Computed values

crystal & system & theory & remark & result \\
\hline
freestanding (-111)-oriented monoclinic Hf$_{0.5}$Zr$_{0.5}$O$_2$ (P21/c) thin film with a thickness of 5 cation layers & ordering: alternating Hf/Zr planes, biaxial strain: -3%, adsorbates: none & one-shot HSE06 on r2SCAN+rVV10 orbitals and geometries & not checked against measurements; the k-mesh can miss a band edge & electron affinity (from the bulk band edge, face with the higher vacuum level) 2.67 eV; electron affinity (from the bulk band edge, face with the lower vacuum level) 2.59 eV \\
a free-standing (010) film of 6 cation layers cut from monoclinic (P21/c) HfO2 & with 1 × (3 O replaced by 2 N) on each face per 26 Å² cell & HSE06 on r2SCAN+rVV10 geometries & not checked against measurements; the k-mesh can miss a band edge & electron affinity (from the bulk band edge, mean of both faces) 3.37 eV \\
freestanding (112)-oriented tetragonal ZrO$_2$ (P42/nmc) thin film with a thickness of 8 cation layers & O exchanged for NH on both surfaces at 1 per 37 Å² each, indexed to lattice parameters 3.6, 3.6 and 5.2 Å & r2SCAN+rVV10 & not checked against measurements; it may have no barrier to the lower form; sensitive to the arrangement of H; only metastable; the k-mesh can miss a band edge & electron affinity (from the bulk band edge, mean of both faces) 2.56 eV \\